First-principles data

SrCa$_2$Mg$_2$Ga$_2$ [R$\bar{3}$m, no. 166] | DFT (PBEsol) | elastic stiffness constant C$_{33}$ 39.57 GPa | elastic stiffness constant C$_{44}$ 24.70 GPa | ν$_{VRH}$ 0.199 | speed of sound (longitudinal, polycrystalline) 4.479 km/s | S-wave velocity of the polycrystalline material 2.747 km/s | elastic Debye temperature θ$_D$ 299.0 K
CaInGe [P63/mmc] | HISS | elastic stiffness constant C$_{33}$ 51.22 GPa | elastic stiffness constant C$_{44}$ 35.53 GPa | ν$_{VRH}$ 0.245
Pt$_5$Sn$_2$ [P4/mmm, no. 123] | DFT (PBEsol) | elastic stiffness constant C$_{33}$ 253.7 GPa | elastic stiffness constant C$_{44}$ 82.19 GPa | ν$_{VRH}$ 0.346
Sc4Ag2ZnGa [R-3m] | DFT (PBEsol) | elastic stiffness constant C$_{33}$ 165.4 GPa | elastic stiffness constant C$_{44}$ 30.34 GPa | ν$_{VRH}$ 0.328 | speed of sound (longitudinal, polycrystalline) 4.814 km/s | S-wave velocity of the polycrystalline material 2.435 km/s | elastic Debye temperature θ$_D$ 305.4 K